DFT results

| Crystal | Symmetry | System | Method | Remark | Isotropic ¹¹⁵In hyperfine coupling a [MHz] | Axial ¹¹⁵In hyperfine coupling b (A∥ = a + 2b) [MHz] |
|---|---|---|---|---|---|---|
| monoclinic indium gallium zinc oxide | P2/m | W$_\text{In}$–V$_\text{In}$, Ga and Zn ordered in rows, charge +1, spin 1/2, on the In site with 6 O at a mean 2.19 Å and the In site with 6 O at a mean 2.19 Å, about C1 symmetry, nucleus: In with 6 O at 2.12 to 2.25 Å, 2.22 Å from the atom with the most spin | HSE | the isotropic part lacks core polarization | -84.4 | -2.21 |